DFT results

Calculations on CaZn2Ga6 [P4/mmm] with DFT (r2SCAN) yield a real dielectric function ε_1(633 nm) of -29 and an Im(ε) at 633 nm of 35.
With DFT (r2SCAN), we obtain for cubic PdAlSi [F-43m] a real dielectric function ε_1(633 nm) of -2.9 and an Im(ε) at 633 nm of 3.1.
With DFT (r2SCAN), we obtain for monoclinic Ca₂PtGa₃ [Cm] a real dielectric function ε_1(633 nm) of -1.5 and an Im(ε) at 633 nm of 19.
With DFT (r2SCAN), we obtain for orthorhombic Th₆Cd₇ [Pbam] a real dielectric function ε_1(633 nm) of -18 and an Im(ε) at 633 nm of 28.
With DFT (r2SCAN), we obtain for Mg3CuSi2 [Pnma] a real dielectric function ε_1(633 nm) of -4.7 and an Im(ε) at 633 nm of 24.
Calculations on cubic ZnIn [Pm-3m] with DFT (r2SCAN) yield a real dielectric function ε_1(633 nm) of -46 and an Im(ε) at 633 nm of 5.2.
With DFT (r2SCAN), we obtain for orthorhombic CaMgGe₂ [Pnma] a real dielectric function ε_1(633 nm) of 10 and an Im(ε) at 633 nm of 13.
Calculations on tetragonal Ba₂MgZn₃Ga₄ [P-4m2] with DFT (r2SCAN) yield a real dielectric function ε_1(633 nm) of -0.06 and an Im(ε) at 633 nm of 15.
With DFT (r2SCAN), we obtain for orthorhombic CaAu₅In₂ [Immm] a real dielectric function ε_1(633 nm) of -17 and an Im(ε) at 633 nm of 16.
With DFT (r2SCAN), we obtain for tetragonal Co₄Ga₃Ge [P4/mmm] a real dielectric function ε_1(633 nm) of 1.6 and an Im(ε) at 633 nm of 15.
Calculations on orthorhombic DyNiGe [Pnma] with DFT (r2SCAN) yield a real dielectric function ε_1(633 nm) of 2.7 and an Im(ε) at 633 nm of 15.
With DFT (r2SCAN), we obtain for tetragonal PdPt [I4₁/amd] a real dielectric function ε_1(633 nm) of -22 and an Im(ε) at 633 nm of 22.
Calculations on orthorhombic BiSc₂WO₈ [Cmmm] with DFT (r2SCAN) yield a real dielectric function ε_1(633 nm) of 5.2 and an Im(ε) at 633 nm of 0.70.
Calculations on Pd2AuGa [P4/mmm] with DFT (r2SCAN) yield a real dielectric function ε_1(633 nm) of -7.2 and an Im(ε) at 633 nm of 12.
With DFT (r2SCAN), we obtain for monoclinic Mg₃PtBi [P2₁/m] a real dielectric function ε_1(633 nm) of 6.6 and an Im(ε) at 633 nm of 25.
Calculations on tetragonal CoRhPt₆ [P4/mmm] with DFT (r2SCAN) yield a real dielectric function ε_1(633 nm) of -19 and an Im(ε) at 633 nm of 29.
With DFT (r2SCAN), we obtain for rhombohedral SrAg₉Sn₂ [R-3m] a real dielectric function ε_1(633 nm) of -18 and an Im(ε) at 633 nm of 14.
Calculations on hexagonal CaPd₃Sn₂ [P6/mmm] with DFT (r2SCAN) yield a real dielectric function ε_1(633 nm) of -7.4 and an Im(ε) at 633 nm of 12.
With DFT (r2SCAN), we obtain for monoclinic CaAgZn₁₁ [C2/m] a real dielectric function ε_1(633 nm) of -17 and an Im(ε) at 633 nm of 25.
Calculations on PdCu5Au4 [P4/mmm] with DFT (r2SCAN) yield a real dielectric function ε_1(633 nm) of -11 and an Im(ε) at 633 nm of 10.
Calculations on cubic Nb₆PtAu [Pm-3] with DFT (r2SCAN) yield a real dielectric function ε_1(633 nm) of -6.1 and an Im(ε) at 633 nm of 32.
With DFT (r2SCAN), we obtain for quaternary Heusler TaFeCoAl a real dielectric function ε_1(633 nm) of 15 and an Im(ε) at 633 nm of 16.
With DFT (r2SCAN), we obtain for NdOs₄P₁₂ skutterudite a real dielectric function ε_1(633 nm) of 19 and an Im(ε) at 633 nm of 14.
Calculations on monoclinic CaCuZn₁₁ [C2/m] with DFT (r2SCAN) yield a real dielectric function ε_1(633 nm) of -15 and an Im(ε) at 633 nm of 27.
Calculations on tetragonal Sr₂Pd₃AuGe₄ [P-4m2] with DFT (r2SCAN) yield a real dielectric function ε_1(633 nm) of -11 and an Im(ε) at 633 nm of 11.
With DFT (r2SCAN), we obtain for hexagonal YAgGa [P-6m2] a real dielectric function ε_1(633 nm) of -4.6 and an Im(ε) at 633 nm of 19.
With DFT (r2SCAN), we obtain for orthorhombic Mg₂Pt₄In₃ [Cmce] a real dielectric function ε_1(633 nm) of -8.9 and an Im(ε) at 633 nm of 14.
With DFT (r2SCAN), we obtain for tetragonal Cr₆MnFe [P4/mmm] a real dielectric function ε_1(633 nm) of 14 and an Im(ε) at 633 nm of 25.
Calculations on tetragonal MgIrGe [P4/nmm] with DFT (r2SCAN) yield a real dielectric function ε_1(633 nm) of 6.5 and an Im(ε) at 633 nm of 18.
With DFT (r2SCAN), we obtain for tetragonal TaPdPtCu [I-4m2] a real dielectric function ε_1(633 nm) of 13 and an Im(ε) at 633 nm of 20.
Calculations on Pd2InGa [P21] with DFT (r2SCAN) yield a real dielectric function ε_1(633 nm) of -4.6 and an Im(ε) at 633 nm of 29.
Calculations on tetragonal La₂RhAgBi₄ [P-4m2] with r²SCAN+rVV10 yield a real dielectric function ε_1(633 nm) of -0.37 and an Im(ε) at 633 nm of 14.